First-principles data

When the (110) surface of Y8Al (space group I4/mmm) (22.1 Å film) is calculated with PET-OMAD-S (machine-learned potential), the surface energy per unit area is 0.88 J m-2.

We ran TASK on a nickel atom occupying a silicon lattice site (Ni_Si) in Ru2Si (space group Pnma, no. 62) (1 in 8) and found that its D(E) averaged from about 0.4 eV below to about 0.4 eV above EF is 0.812 states/eV per atom.